* Cs4Co3I12 (P21/c): r²SCAN+rVV10 formation energy -0.85 eV/atom
* orthorhombic AuLi₂RbSi₄ (Pmmn): r²SCAN+rVV10 shear modulus 15 GPa, Young's modulus 39 GPa
* MnRuBr5 (Cm): r²SCAN magnetic moment 0.00 μB/atom
* olivine magnesium manganese silicate, element: Mg: r²SCAN+U energy above rivals once emptied of Mg 209 meV per atom
* orthorhombic CrFeLu₂Si₄ (Amm2): r²SCAN bulk modulus 126 GPa
* monoclinic O₃Rb₂Zn₂ (C2/m): AFQMC on cohesion (with the RPA's size correction) cohesive energy by AFQMC 3.34 eV per atom, share of the cohesive energy that comes from correlation 47 %
* Cu2Mn3O8 (C2/m): r²SCAN+U calculated least direct gap 0.37 eV
* orthorhombic LiO₆OsW (Pbcn): r²SCAN+rVV10 volume 10.7 Å³/atom